Relaxed structures from a DFT study of the ligand transfer O* + SOF2 → O-SOF* + F*, which hands F to a top Si atom (originally bonded to 4 O) on amorphous SiO2 with 1.4 free OH per nm²

They can include metastable forms and reference structures, such as a clean host or a free molecule. Learned potentials proposed many of the starting structures, and made any amorphous part.

A slab (F2H8O59SSi29), relaxed in r2SCAN+rVV10 with the first 34 atoms held:
99
Lattice="12.0481 0 0 -0.1842 12.0409 0 0 0 25" pbc="T T F"
H 6.495 8.504 6
H 1.397 2.37 6.221
H 5.891 4.253 6.189
H 11.44 11.547 6.235
O 0.269 11.591 6.618
O 0.771 2.226 6.933
O 8.161 3.645 7.092
H 10.633 4.226 7.212
Si 6.606 3.958 7.436
Si 6.571 8.685 7.449
Si 0.771 0.764 7.654
O 7.192 10.182 7.744
H 2.94 4.14 7.884
Si 9.444 3.98 8.027
O 5.941 2.668 8.148
O 7.549 7.546 8.092
O 5.076 8.57 8.086
O 2.237 0.405 8.21
O 6.488 5.182 8.481
O 9.145 0.083 8.704
O 11.695 0.874 8.784
O 9.067 5.368 8.81
O 3.884 10.753 8.875
O 9.703 2.679 8.951
Si 7.654 6.183 8.968
Si 7.948 10.878 9.001
Si 3.326 0.06 9.347
Si 10.2 1.178 9.301
Si 4.285 9.267 9.312
O 8.806 9.659 9.647
O 2.968 8.441 9.835
O 6.863 11.426 10.101
O 5.329 9.28 10.562
O 2.308 11.819 10.685
Si 2.987 4.292 9.354
O 3.075 5.885 9.517
Si 5.343 2.501 9.632
O 4.482 1.142 9.651
O 4.344 3.698 10.008
O 1.755 3.634 10.202
O 6.606 2.618 10.631
O 7.397 6.4 10.554
Si 2.866 7.039 10.6
O 10.455 1.075 10.871
O 1.408 6.792 11.267
Si 9.107 9.519 11.275
O 9.167 3.241 11.55
O 4.097 7.118 11.664
O 10.527 10.16 11.716
Si 7.067 11.617 11.684
Si 7.73 2.515 11.76
Si 1.375 3.319 11.759
O 9.016 7.991 11.784
O 8.114 0.934 11.895
Si 10.46 2.3 11.921
O 11.814 3.16 11.865
Si 7.737 7.004 12.02
Si 5.049 8.417 11.955
O 7.958 10.337 12.085
Si 2.029 0.29 12.161
O 2.09 1.929 12.231
O 6.455 7.874 12.517
O 0.311 11.906 12.489
O 5.782 11.909 12.638
O 1.789 4.624 12.672
Si 1.207 6.16 12.751
O 4.298 9.38 13.006
Si 11.328 10.762 12.996
O 7.179 2.991 13.172
O 8.064 5.895 13.154
O 10.236 1.598 13.34
O 11.74 6.102 13.33
O 2.814 11.629 13.258
O 0.189 9.56 13.593
O 1.928 7.308 13.677
Si 3.6 10.425 14.023
O 10.237 11.34 14.124
Si 9.302 0.542 14.204
Si 6.245 0.07 14.273
O 7.68 11.714 14.318
Si 1.186 8.57 14.417
Si 7.485 2.663 14.735
Si 8.249 5.689 14.776
Si 11.413 6.305 14.932
O 2.453 9.552 14.866
O 4.842 11.161 14.862
O 6.223 1.573 14.965
O 9.82 6.052 15.109
O 8.786 1.773 15.203
O 7.776 4.179 15.273
O 0.07 7.759 15.362
O 7.302 6.682 15.618
H 7.636 7.576 15.748
O 9.069 8.979 15.735
O 0.163 5.23 15.846
H 11.807 4.369 15.972
S 10.057 9.734 16.434
F 9.325 11.104 16.871
F 10.051 9.166 17.925

A slab (F2H8O59SSi29), relaxed in r2SCAN+rVV10 with the first 34 atoms held:
99
Lattice="12.0481 0 0 -0.1842 12.0409 0 0 0 25" pbc="T T F"
H 6.495 8.504 6
H 1.397 2.37 6.221
H 5.891 4.253 6.189
H 11.44 11.547 6.235
O 0.269 11.591 6.618
O 0.771 2.226 6.933
O 8.161 3.645 7.092
H 10.633 4.226 7.212
Si 6.606 3.958 7.436
Si 6.571 8.685 7.449
Si 0.771 0.764 7.654
O 7.192 10.182 7.744
H 2.94 4.14 7.884
Si 9.444 3.98 8.027
O 5.941 2.668 8.148
O 7.549 7.546 8.092
O 5.076 8.57 8.086
O 2.237 0.405 8.21
O 6.488 5.182 8.481
O 9.145 0.083 8.704
O 11.695 0.874 8.784
O 9.067 5.368 8.81
O 3.884 10.753 8.875
O 9.703 2.679 8.951
Si 7.654 6.183 8.968
Si 7.948 10.878 9.001
Si 3.326 0.06 9.347
Si 10.2 1.178 9.301
Si 4.285 9.267 9.312
O 8.806 9.659 9.647
O 2.968 8.441 9.835
O 6.863 11.426 10.101
O 5.329 9.28 10.562
O 2.308 11.819 10.685
Si 2.982 4.292 9.358
O 3.065 5.885 9.529
Si 5.344 2.503 9.634
O 4.484 1.142 9.651
O 4.341 3.699 10.007
O 1.752 3.638 10.213
O 6.607 2.63 10.633
O 7.392 6.404 10.552
Si 2.865 7.043 10.609
O 10.455 1.069 10.87
O 1.412 6.805 11.292
Si 9.123 9.522 11.268
O 9.176 3.234 11.565
O 4.102 7.122 11.667
O 10.553 10.146 11.682
Si 7.076 11.617 11.684
Si 7.732 2.517 11.763
Si 1.373 3.317 11.77
O 9.02 7.994 11.782
O 8.111 0.937 11.891
Si 10.463 2.281 11.934
O 11.814 3.148 11.88
Si 7.742 7.009 12.011
Si 5.054 8.421 11.956
O 7.978 10.343 12.082
Si 2.032 0.291 12.164
O 2.098 1.93 12.234
O 6.461 7.877 12.524
O 0.315 11.909 12.491
O 5.798 11.899 12.648
O 1.78 4.625 12.686
Si 1.209 6.164 12.771
O 4.312 9.382 13.014
Si 11.34 10.743 12.979
O 8.075 5.899 13.143
O 7.184 2.996 13.177
O 10.246 1.564 13.345
O 2.83 11.635 13.253
O 11.743 6.117 13.358
O 0.236 9.54 13.522
O 1.945 7.291 13.714
Si 3.612 10.435 14.025
O 10.223 11.274 14.083
Si 9.335 0.495 14.223
Si 6.263 0.065 14.283
O 7.692 11.691 14.342
Si 1.204 8.587 14.41
Si 7.51 2.654 14.733
Si 8.256 5.688 14.763
Si 11.398 6.376 14.947
O 2.47 9.561 14.867
O 4.856 11.16 14.87
O 6.243 1.572 14.967
O 9.801 6.144 15.104
O 8.799 1.75 15.201
O 7.839 4.169 15.269
O 0.084 7.812 15.37
H 7.293 7.578 15.482
O 7.237 6.627 15.593
O 0.043 5.236 15.881
F 11.305 0.967 16.125
F 0.952 2.539 16.333
S 11.394 2.599 16.283
H 0.827 5.478 16.379
O 10.963 2.867 17.61

A slab (F2H8O59SSi29), relaxed in r2SCAN+rVV10 with the first 34 atoms held:
99
Lattice="12.0481 0 0 -0.1842 12.0409 0 0 0 25" pbc="T T F"
H 6.495 8.504 6
H 1.397 2.37 6.221
H 5.891 4.253 6.189
H 11.44 11.547 6.235
O 0.269 11.591 6.618
O 0.771 2.226 6.933
O 8.161 3.645 7.092
H 10.633 4.226 7.212
Si 6.606 3.958 7.436
Si 6.571 8.685 7.449
Si 0.771 0.764 7.654
O 7.192 10.182 7.744
H 2.94 4.14 7.884
Si 9.444 3.98 8.027
O 5.941 2.668 8.148
O 7.549 7.546 8.092
O 5.076 8.57 8.086
O 2.237 0.405 8.21
O 6.488 5.182 8.481
O 9.145 0.083 8.704
O 11.695 0.874 8.784
O 9.067 5.368 8.81
O 3.884 10.753 8.875
O 9.703 2.679 8.951
Si 7.654 6.183 8.968
Si 7.948 10.878 9.001
Si 3.326 0.06 9.347
Si 10.2 1.178 9.301
Si 4.285 9.267 9.312
O 8.806 9.659 9.647
O 2.968 8.441 9.835
O 6.863 11.426 10.101
O 5.329 9.28 10.562
O 2.308 11.819 10.685
Si 2.976 4.292 9.356
O 3.06 5.885 9.528
Si 5.341 2.506 9.634
O 4.484 1.143 9.652
O 4.334 3.699 10.005
O 1.744 3.638 10.208
O 6.596 2.65 10.641
O 7.393 6.404 10.553
Si 2.86 7.043 10.607
O 10.462 1.075 10.87
O 1.406 6.81 11.287
Si 9.112 9.524 11.274
O 9.175 3.243 11.55
O 4.094 7.123 11.669
O 10.535 10.155 11.709
Si 7.073 11.624 11.682
Si 7.735 2.521 11.756
Si 1.37 3.319 11.768
O 9.013 7.994 11.786
O 8.111 0.942 11.856
Si 10.458 2.289 11.932
O 11.813 3.152 11.883
Si 7.739 7.006 12.015
Si 5.05 8.421 11.954
O 7.962 10.34 12.084
Si 2.031 0.294 12.161
O 2.098 1.933 12.231
O 6.449 7.861 12.526
O 0.315 11.91 12.488
O 5.794 11.916 12.644
O 1.787 4.629 12.677
Si 1.207 6.165 12.765
O 4.313 9.384 13.015
Si 11.338 10.756 12.993
O 8.063 5.885 13.142
O 7.208 2.983 13.184
O 10.219 1.58 13.342
O 2.823 11.635 13.253
O 11.743 6.117 13.352
O 0.224 9.549 13.547
O 1.944 7.294 13.708
Si 3.611 10.438 14.023
O 10.252 11.314 14.117
Si 6.26 0.077 14.279
Si 9.339 0.52 14.251
O 7.695 11.711 14.316
Si 1.199 8.584 14.414
Si 7.525 2.654 14.744
Si 8.281 5.695 14.759
O 2.471 9.558 14.868
O 4.851 11.173 14.864
O 6.248 1.578 14.975
Si 11.418 6.344 14.951
O 9.818 6.127 15.106
O 8.807 1.759 15.234
O 7.803 4.188 15.27
O 0.089 7.794 15.376
H 6.46 6.73 15.576
O 7.417 6.793 15.583
O 0.059 5.19 15.855
H 0.827 5.428 16.377
S 8.716 9.643 16.356
F 7.131 9.66 16.596
O 9.183 10.915 16.808
F 8.984 8.641 17.567

A slab (F2H8O59SSi29), relaxed in r2SCAN+rVV10 with the first 34 atoms held:
99
Lattice="12.0481 0 0 -0.1842 12.0409 0 0 0 25" pbc="T T F"
H 6.495 8.504 6
H 1.397 2.37 6.221
H 5.891 4.253 6.189
H 11.44 11.547 6.235
O 0.269 11.591 6.618
O 0.771 2.226 6.933
O 8.161 3.645 7.092
H 10.633 4.226 7.212
Si 6.606 3.958 7.436
Si 6.571 8.685 7.449
Si 0.771 0.764 7.654
O 7.192 10.182 7.744
H 2.94 4.14 7.884
Si 9.444 3.98 8.027
O 5.941 2.668 8.148
O 7.549 7.546 8.092
O 5.076 8.57 8.086
O 2.237 0.405 8.21
O 6.488 5.182 8.481
O 9.145 0.083 8.704
O 11.695 0.874 8.784
O 9.067 5.368 8.81
O 3.884 10.753 8.875
O 9.703 2.679 8.951
Si 7.654 6.183 8.968
Si 7.948 10.878 9.001
Si 3.326 0.06 9.347
Si 10.2 1.178 9.301
Si 4.285 9.267 9.312
O 8.806 9.659 9.647
O 2.968 8.441 9.835
O 6.863 11.426 10.101
O 5.329 9.28 10.562
O 2.308 11.819 10.685
Si 3.041 4.288 9.375
O 4.465 1.147 9.641
Si 5.368 2.465 9.626
O 3.023 5.875 9.609
O 4.43 3.712 10.019
O 1.829 3.584 10.201
O 6.708 2.341 10.531
O 7.335 6.409 10.536
Si 2.824 7.065 10.659
O 10.393 1.072 10.88
Si 9.121 9.457 11.263
O 1.382 6.907 11.395
O 9.118 3.209 11.601
O 11.79 3.23 11.698
Si 1.364 3.351 11.749
O 4.066 7.134 11.707
O 10.57 10.041 11.659
Si 7.065 11.55 11.701
Si 7.699 2.467 11.771
O 8.977 7.932 11.774
Si 10.483 2.329 11.903
Si 7.663 6.991 12.011
Si 5.026 8.434 11.95
O 7.986 10.3 12.076
Si 1.996 0.3 12.151
O 8.168 0.869 12.174
O 1.998 1.935 12.246
O 6.428 7.913 12.522
O 0.309 11.82 12.464
O 1.786 4.674 12.637
O 5.759 11.847 12.599
Si 1.095 6.172 12.827
O 4.252 9.428 12.933
O 6.874 3.029 12.994
Si 11.254 10.736 12.971
O 7.857 5.829 13.106
O 2.843 11.719 13.233
O 11.625 5.853 13.3
O 10.374 1.668 13.351
O 0.058 9.562 13.725
Si 9.126 0.602 13.912
O 1.617 7.305 13.902
O 10.038 11.374 13.869
Si 3.608 10.487 13.958
Si 6.191 0.007 14.258
H 11.274 2.788 14.423
O 7.592 11.678 14.392
Si 1.188 8.743 14.54
Si 7.133 2.673 14.571
Si 11.189 5.013 14.643
O 11.83 3.542 14.683
Si 8.06 5.438 14.688
O 5.984 1.53 14.84
O 8.549 1.915 14.798
O 9.603 4.979 14.789
O 2.502 9.651 14.806
O 4.829 11.102 14.86
O 7.152 4.16 15.203
O 10.185 8.184 15.606
O 7.7 6.666 15.657
H 8.374 7.355 15.733
F 11.824 5.776 15.876
O 0.559 8.454 16.053
S 11.137 8.541 16.634
F 11.064 10.163 16.673

A slab (F2H8O59SSi29), relaxed in r2SCAN+rVV10 with the first 34 atoms held:
99
Lattice="12.0481 0 0 -0.1842 12.0409 0 0 0 25" pbc="T T F"
H 6.495 8.504 6
H 1.397 2.37 6.221
H 5.891 4.253 6.189
H 11.44 11.547 6.235
O 0.269 11.591 6.618
O 0.771 2.226 6.933
O 8.161 3.645 7.092
H 10.633 4.226 7.212
Si 6.606 3.958 7.436
Si 6.571 8.685 7.449
Si 0.771 0.764 7.654
O 7.192 10.182 7.744
H 2.94 4.14 7.884
Si 9.444 3.98 8.027
O 5.941 2.668 8.148
O 7.549 7.546 8.092
O 5.076 8.57 8.086
O 2.237 0.405 8.21
O 6.488 5.182 8.481
O 9.145 0.083 8.704
O 11.695 0.874 8.784
O 9.067 5.368 8.81
O 3.884 10.753 8.875
O 9.703 2.679 8.951
Si 7.654 6.183 8.968
Si 7.948 10.878 9.001
Si 3.326 0.06 9.347
Si 10.2 1.178 9.301
Si 4.285 9.267 9.312
O 8.806 9.659 9.647
O 2.968 8.441 9.835
O 6.863 11.426 10.101
O 5.329 9.28 10.562
O 2.308 11.819 10.685
Si 3.035 4.289 9.377
O 4.464 1.148 9.641
Si 5.366 2.467 9.626
O 3.013 5.876 9.612
O 4.426 3.714 10.018
O 1.826 3.584 10.206
O 6.701 2.35 10.54
O 7.329 6.413 10.532
Si 2.82 7.066 10.662
O 10.396 1.07 10.88
Si 9.127 9.455 11.262
O 1.381 6.913 11.405
O 9.116 3.205 11.608
O 11.781 3.233 11.702
O 4.068 7.132 11.706
O 10.578 10.028 11.667
Si 7.068 11.547 11.7
Si 7.697 2.462 11.776
Si 1.355 3.352 11.752
O 8.975 7.929 11.774
Si 10.48 2.323 11.907
Si 5.021 8.435 11.948
Si 7.653 7.001 12.005
O 7.993 10.3 12.074
Si 2.002 0.295 12.155
O 8.167 0.866 12.17
O 1.98 1.931 12.248
O 6.426 7.923 12.521
O 0.329 11.782 12.485
O 1.767 4.674 12.646
O 5.764 11.838 12.602
Si 1.085 6.178 12.836
O 4.246 9.432 12.924
O 6.884 3.021 13.01
Si 11.262 10.71 12.988
O 7.829 5.828 13.093
O 2.869 11.738 13.23
O 11.602 5.869 13.289
O 10.378 1.657 13.353
O 0.022 9.519 13.765
Si 9.137 0.588 13.921
O 1.612 7.296 13.92
O 10.044 11.36 13.875
Si 3.611 10.491 13.953
Si 6.015 12.03 14.261
O 7.601 11.667 14.391
H 11.234 2.819 14.452
Si 7.141 2.649 14.583
Si 11.152 5.054 14.644
Si 1.191 8.733 14.582
O 11.78 3.581 14.708
Si 8.01 5.437 14.666
O 5.992 1.51 14.849
O 8.561 1.901 14.81
O 9.564 5.044 14.811
O 2.499 9.662 14.787
O 4.839 11.085 14.862
O 7.155 4.136 15.222
O 7.583 6.738 15.512
F 11.772 5.854 15.857
O 0.618 8.477 16.103
H 7.435 6.665 16.457
S 11.128 8.594 16.588
F 11.123 10.225 16.627
O 11.119 8.18 17.953

A slab (F2H8O59SSi29), relaxed in r2SCAN+rVV10 with the first 34 atoms held:
99
Lattice="12.0481 0 0 -0.1842 12.0409 0 0 0 25" pbc="T T F"
H 6.495 8.504 6
H 1.397 2.37 6.221
H 5.891 4.253 6.189
H 11.44 11.547 6.235
O 0.269 11.591 6.618
O 0.771 2.226 6.933
O 8.161 3.645 7.092
H 10.633 4.226 7.212
Si 6.606 3.958 7.436
Si 6.571 8.685 7.449
Si 0.771 0.764 7.654
O 7.192 10.182 7.744
H 2.94 4.14 7.884
Si 9.444 3.98 8.027
O 5.941 2.668 8.148
O 7.549 7.546 8.092
O 5.076 8.57 8.086
O 2.237 0.405 8.21
O 6.488 5.182 8.481
O 9.145 0.083 8.704
O 11.695 0.874 8.784
O 9.067 5.368 8.81
O 3.884 10.753 8.875
O 9.703 2.679 8.951
Si 7.654 6.183 8.968
Si 7.948 10.878 9.001
Si 3.326 0.06 9.347
Si 10.2 1.178 9.301
Si 4.285 9.267 9.312
O 8.806 9.659 9.647
O 2.968 8.441 9.835
O 6.863 11.426 10.101
O 5.329 9.28 10.562
O 2.308 11.819 10.685
Si 3.04 4.288 9.376
O 4.465 1.147 9.641
Si 5.368 2.465 9.626
O 3.021 5.875 9.609
O 4.43 3.712 10.019
O 1.83 3.583 10.201
O 6.708 2.341 10.532
O 7.336 6.409 10.536
Si 2.824 7.065 10.659
O 10.392 1.07 10.88
Si 9.119 9.456 11.262
O 1.382 6.91 11.396
O 9.117 3.208 11.602
O 11.79 3.227 11.697
Si 1.363 3.353 11.75
O 4.068 7.133 11.706
O 10.568 10.044 11.66
Si 7.064 11.549 11.7
Si 7.698 2.466 11.771
O 8.977 7.932 11.775
Si 10.482 2.328 11.902
Si 5.026 8.433 11.95
Si 7.663 6.99 12.013
O 7.986 10.3 12.077
Si 1.998 0.302 12.15
O 8.167 0.867 12.173
O 1.999 1.936 12.247
O 6.429 7.915 12.522
O 0.309 11.823 12.462
O 1.783 4.676 12.637
O 5.758 11.846 12.6
Si 1.091 6.175 12.827
O 4.25 9.426 12.933
O 6.874 3.024 12.996
Si 11.255 10.74 12.967
O 7.855 5.827 13.106
O 2.841 11.717 13.234
O 10.373 1.661 13.348
O 11.619 5.856 13.292
O 0.051 9.569 13.735
Si 9.125 0.601 13.913
O 1.613 7.309 13.902
O 10.044 11.371 13.883
Si 3.606 10.485 13.959
Si 6.191 0.004 14.259
H 11.262 2.795 14.422
O 7.593 11.674 14.392
Si 1.184 8.741 14.549
Si 7.133 2.671 14.573
Si 11.189 5.021 14.644
O 11.826 3.546 14.672
Si 8.059 5.438 14.69
O 5.986 1.526 14.842
O 8.55 1.912 14.799
O 9.602 4.982 14.791
O 2.498 9.652 14.807
O 4.829 11.1 14.86
O 7.152 4.157 15.203
O 7.685 6.665 15.655
O 10.147 8.164 15.672
H 8.369 7.339 15.767
F 11.839 5.783 15.862
O 0.524 8.474 16.043
S 11.092 8.826 16.54
F 11.201 7.9 17.837

A slab (F2H8O59SSi29), relaxed in r2SCAN+rVV10 with the first 34 atoms held:
99
Lattice="12.0481 0 0 -0.1842 12.0409 0 0 0 25" pbc="T T F"
H 6.495 8.504 6
H 1.397 2.37 6.221
H 5.891 4.253 6.189
H 11.44 11.547 6.235
O 0.269 11.591 6.618
O 0.771 2.226 6.933
O 8.161 3.645 7.092
H 10.633 4.226 7.212
Si 6.606 3.958 7.436
Si 6.571 8.685 7.449
Si 0.771 0.764 7.654
O 7.192 10.182 7.744
H 2.94 4.14 7.884
Si 9.444 3.98 8.027
O 5.941 2.668 8.148
O 7.549 7.546 8.092
O 5.076 8.57 8.086
O 2.237 0.405 8.21
O 6.488 5.182 8.481
O 9.145 0.083 8.704
O 11.695 0.874 8.784
O 9.067 5.368 8.81
O 3.884 10.753 8.875
O 9.703 2.679 8.951
Si 7.654 6.183 8.968
Si 7.948 10.878 9.001
Si 3.326 0.06 9.347
Si 10.2 1.178 9.301
Si 4.285 9.267 9.312
O 8.806 9.659 9.647
O 2.968 8.441 9.835
O 6.863 11.426 10.101
O 5.329 9.28 10.562
O 2.308 11.819 10.685
Si 2.952 4.301 9.367
O 4.471 1.152 9.648
Si 5.326 2.514 9.627
O 2.974 5.889 9.586
O 4.325 3.715 9.994
O 1.729 3.639 10.224
O 7.337 6.419 10.535
O 6.581 2.625 10.632
Si 2.84 7.067 10.655
O 10.473 1.098 10.874
Si 9.117 9.484 11.29
O 1.419 6.93 11.42
O 9.131 3.249 11.543
Si 7.713 2.492 11.748
O 4.097 7.124 11.689
Si 7.09 11.602 11.676
Si 1.328 3.356 11.784
O 8.975 7.946 11.791
O 10.538 10.077 11.816
O 8.128 0.921 11.85
Si 10.432 2.324 11.929
O 11.768 3.211 11.877
Si 5.043 8.433 11.942
Si 7.664 6.993 12.009
O 7.973 10.322 12.082
Si 2.032 0.305 12.163
O 2.016 1.944 12.235
O 6.44 7.922 12.535
O 0.361 11.802 12.542
O 5.806 11.88 12.628
O 1.733 4.674 12.698
Si 1.106 6.198 12.838
O 4.277 9.433 12.922
O 7.815 5.82 13.108
Si 11.322 10.727 13.098
O 7.152 2.908 13.171
O 11.581 6.03 13.183
O 2.916 11.75 13.232
O 10.214 1.624 13.348
O 0.132 9.536 13.82
O 1.678 7.281 13.947
Si 3.687 10.515 13.951
Si 9.314 0.573 14.236
O 10.245 11.376 14.179
Si 6.281 0.014 14.258
O 7.713 11.708 14.312
Si 1.306 8.733 14.595
O 9.626 5.022 14.714
Si 8.04 5.394 14.682
Si 10.894 5.998 14.659
Si 7.34 2.577 14.751
O 2.594 9.679 14.815
F 10.34 7.478 14.907
O 4.93 11.089 14.856
O 6.133 1.479 14.967
O 8.711 1.796 15.206
O 7.273 4.09 15.317
H 7.923 7.478 15.485
O 7.593 6.595 15.661
O 11.94 5.563 15.798
O 0.748 8.358 16.108
H 0.402 6.245 16.245
S 11.761 9.257 17
O 0.495 10.176 17.766
F 11.451 8.007 17.97
